Calculated properties

Task: estimate the transition-state theory on r²SCAN+rVV10 result for the reaction O-[C3H9Si]* + RuCp2 → O-Ru(C5H5)* + [C3H9Si]C5H5 (RuCp2 = bis(cyclopentadienyl)ruthenium) at a full inhibitor layer of (dimethylamino)trimethylsilane (bound by SiMe3(NMe2) + H* → SiC3H9* + C2H7N; 2.8 per nm²), less one molecule per cell, on OH-terminated amorphous SiO₂ (4.1 OH nm⁻²) (at a gas pressure of 10 Pa, in a 1.45 nm² simulation cell) (remark: not checked against measurements; a higher saddle may lie on the way; an unconfirmed saddle; one patch of a glass that a learned potential made; the slab has a lower form; with estimated vibrations).
Answer: log10 of the prefactor of the reaction from the adsorbed state in s⁻¹ at 250 °C 11.6 and log10[k(250 °C)/s⁻¹] for the adsorbed precursor state reacting -26.0